rhombohedral Na<sub>5</sub>Cl<sub>4</sub>Br (space group R-3m, no. 166) (+2.4% biaxial strain in the (11-20) plane) was studied in PBEsol, where its lattice constant c equals 50.35 Å, its density equals 2.371 g/cm³, its mean distance to the nearest neighbour equals 2.839 Å, its shortest distance from Br to its first shell of neighbours equals 2.939 Å, its longest distance from Br to its first shell of neighbours equals 2.978 Å and its strain normal to the (11-20) plane equals -1.637 %.